First-principles data

Compound	System	Functional	Remark	Result
Ti(C5H4-tBu)2Cl2 molecular crystal	molecular solid, space group P212121, 4 formula units in the primitive cell	PBE0-D4//rev-vdW-DF2	the same calculation in rev-vdW-DF2 missed its lab check on differences between like compounds	static sublimation energy (no vibrations) 124.2 kJ/mol; sublimation enthalpy at 298 K 119.2 kJ/mol; D4 dispersion part of the static sublimation energy 117.7 kJ/mol
gas-phase dissociative electron attachment e⁻ + BMe2(CH2Ph) → BMe2⁻ + CH2Ph	-	CCSD(T)//ωB97X-D3(BJ)	not checked against measurements	thermochemical threshold energy at 0 K 3.77 eV
Li/Sc co-doped zinc-blende ZnO (4.17% Li and 4.17% Sc, as fractions of cation sites)	cell and ions relaxed to zero stress, single Zn44Li2Sc2O48 SQS cell	r2SCAN+rVV10	not checked against measurements	energy relative to the wurtzite phase 28.1 meV per formula unit
GaN	Fe–N complex (Fe_{Ga}–N_{i}), charge +1, spin 5/2, about C1 symmetry, nucleus: Ga with 4 N at 1.89 to 1.91 Å, 3.63 Å from the atom with the most spin	PBEsol on HSE06 geometries	a state with opposed spins is lower; not HSE06's ground state	quadrupole coupling eQVzz/h of ⁶⁹Ga 41.2 MHz; net spin on the atom (in its Voronoi cell) -0.001 electrons